Simulation summary

the gas-phase dissociative ionization e⁻ + InMe2(SH) → InMe2⁺ + SH + 2 e⁻; CCSD(T)//ωB97X-D3(BJ) (remark: not checked against measurements); thermochemical reaction threshold ΔE(0 K): 9.27 eV
TiN(100) (bare) versus OH-terminated a-Al2O3 at 7.2 per nm², initial uptake of bis(ethylbenzene)molybdenum after the inhibitor butanal (100 Pa; a full layer wherever it stays), 10 Pa precursor partial pressure; transition-state theory on optB88-vdW//r²SCAN+rVV10 (no better than guessing on published processes) (remark: r2SCAN+rVV10 missed its lab check on sticking probabilities; first steps on ideal surfaces, not a film's selectivity; one patch of a glass that a learned potential made; the limits are for a further step that takes 1 s or no time; the slab has a lower form; this approach missed its lab check on selectivity; uptake on Al2O3 is rough; uptake on TiN(100) is rough); lower limit of lg(r_TiN(100)/r_Al2O3) at 150 °C: -51.1; lower limit of lg(r_TiN(100)/r_Al2O3) at 250 °C: -35.9; lower limit of lg(r_TiN(100)/r_Al2O3) at 350 °C: -30.0; upper limit of the common logarithm of the ratio of the uptake rate on the (100) surface of TiN to that on Al2O3 at 150 °C: -44.1; upper limit of the common logarithm of the ratio of the uptake rate on the (100) surface of TiN to that on Al2O3 at 250 °C: -33.1; upper limit of the common logarithm of the ratio of the uptake rate on the (100) surface of TiN to that on Al2O3 at 350 °C: -25.4
cubic Rh (space group Fm-3m, No. 225), Ta substituting for Rh at the (111) coherent twin boundary; r2SCAN meta-GGA (remark: not checked against measurements); segregation energy at the site closest to the fault plane (negative = bound): -0.043 eV; E_seg at the most stable site near the fault, negative for binding: -0.127 eV
gas-phase dissociative ionization e⁻ + SnCl3(OSiMe3) → SnCl2(OSiMe3) + Cl⁺ + 2 e⁻; B2GP-PLYP-D3(BJ)//ωB97X-D3(BJ) (remark: not checked against measurements); thermochemical reaction threshold ΔE(0 K): 16.46 eV